Calculated properties

| Compound | Symmetry | Theory | Result |
|---|---|---|---|
| C13H14Cl2N2O2RuS | P-1, triclinic | r²SCAN+rVV10 | theoretical Eg 2.20 eV |
| cation-ordered rock-salt lithium orthoniobate | - | r2SCAN | magnitude of e²qQ/h at the Nb site 16.3 MHz; highest nuclear quadrupole resonance frequency of niobium 2.71 MHz |